Computed values

DFT-PBEsol run on HfTaB4 [P6/mmm] finished: room-temperature resistivity = 5.8 μΩ-cm